With HSE06, we obtain for Cd4HgS2Se3 (Cm) a calculated band-gap energy of 1.0 eV.
Calculations on Cs<sub>2</sub>PbF<sub>6</sub> (P-3m1, trigonal) with PBEsol yield a calculated band-gap energy of 3.8 eV.
With r2SCAN, we obtain for TiVO<sub>4</sub> (Pmc2<sub>1</sub>, orthorhombic) (remark: doubtful: the gap is so narrow that the bands may be crossed or inverted) a calculated band-gap energy of 0.1 eV.
Calculations on the (010) surface of ScCuGa<sub>2</sub> (Cmcm, orthorhombic) (9.6 Å thick film) with HSE06 yield a calculated band-gap energy of 0.0 eV.
With PBEsol, we obtain for Sc<sub>3</sub>PdGaSn (I4/mmm, tetragonal) a calculated band-gap energy of 0.0 eV.
Calculations on the (0001) surface of EuHg<sub>3</sub> (P6<sub>3</sub>/mmc, hexagonal) (5.0 Å thick film) with HSE06 (remark: not the ground state) yield a calculated band-gap energy of 0.0 eV.
Calculations on the (100) surface of AuCu<sub>5</sub> (Cmmm, orthorhombic) (5.5 Å thick film) with r2SCAN yield a calculated band-gap energy of 0.0 eV.
With HSE06, we obtain for FeTi2Si2 (P4/mbm) a calculated band-gap energy of 0.0 eV.